Calculations on tungsten substituting for gallium together with added hydrogen near the amorphous SiO2/amorphous InGaZnO4 interface (d_int = 0.3 Å (in a-InGaZnO4, from interface #1)) with HSE06 (remark: one site in one model; the glass itself may hold the carrier; the passivant doesn't stay bonded at the defect; an unsure charge correction; its depth differs with its charge; not checked against measurements) yield a (+4/+3) charge transition level above the a-InGaZnO4 VBM of 1.76 eV.
Calculations on Mg on Ga's site near the interface of amorphous HfO2 on amorphous InGaZnO4 (3.1 Å into the amorphous InGaZnO4 from interface 1) with HSE06 (remark: one site in one model; a metastable level; the glass itself may hold the carrier; involves a charge at which the stack's own anions bond to each other; this method missed its lab check) yield a (+1/0) charge transition level above the a-InGaZnO4 VBM of 1.81 eV.
With r²SCAN, we obtain for C on O's site near the interface of amorphous Al2O3 on amorphous InGaZnO4 (6.3 Å into the amorphous InGaZnO4 from interface 2) (remark: one site in one model; one charge is only metastable; the defect moves or rebonds away from this site; includes a wider rearrangement of the stack; an unsure charge correction; its depth differs with its charge; the same calculation in HSE06 missed its lab check) a (+6/+4) charge transition level above the a-InGaZnO4 VBM of 4.15 eV.